Computed values

Stillinger-Weber (force field) predicts that ZnHgCd2Te4 in P-4m2 has a minimum optical phonon frequency ω_min at the Γ point (imaginary modes negative) of 42.34 cm-1.
rMGGAC gives ZnCdBe2Se4 in Amm2 a conduction-band effective mass of 0.24 m₀.
PBEsol predicts that Pt2YLa in Amm2 (+1.6% biaxial strain in the (001) plane) has an average DOS within approximately ±0.2 eV of the Fermi level of 0.647 states/eV per atom, a ⟨vF⟩ of 4.861 10⁵ m/s, a strain energy of 5.007 meV per atom and a mean in-plane stress σ∥ (positive = tensile) of 2.104 GPa.
r2SCAN predicts that Pb7Sn3 in C2/m (+1% biaxial strain in the (001) plane) has an average DOS within approximately ±0.2 eV of the Fermi level of 0.481 states/eV per atom, a strain energy of 1.345 meV per atom and a mean in-plane stress σ∥ (positive = tensile) of 0.744 GPa.
r2SCAN gives niobium(II) oxide in Pm-3m (at 10 GPa) a total EPC strength λ of 0.492 and an electronic MFP λe (T = 300 K) of 9.160 nm.
LDA gives CsRbS in P4/nmm (remark: doubtful: it includes the strain energy of another functional's geometry) a formation energy per atom of -1.05 eV/atom.
HSE06 predicts that Hg2SrSi2 in I4/mmm has a formation energy per atom of -0.04 eV/atom.
PBEsol predicts that Hf5Co in P4/mmm has a formation energy per atom of -0.10 eV/atom.
r2SCAN predicts that Ta2Se3 in P2_1/m (-3% biaxial strain in the (010) plane, other dimensions held) has an average DOS within approximately ±0.2 eV of the Fermi level of 0.363 states/eV per atom, a strain energy of 23.75 meV per atom and a mean in-plane stress σ∥ (positive = tensile) of -6.941 GPa.
PBEsol gives CaO in P63/mmc (+0.75% biaxial strain in the (0001) plane) a strain energy of 1.276 meV per atom and a mean in-plane stress σ∥ (positive = tensile) of 1.998 GPa.
HSE06 gives PtCuCo2W2Ti2 in Fmmm a vL (polycrystal) of 5.292 km/s, a polycrystalline transverse sound velocity of 2.708 km/s and a Debye temperature from elastic wave velocities of 378.6 K.
PBEsol gives Ga2Al3As2Sb3 in R3m (at 1.5 GPa) a computed band gap of 0.46 eV.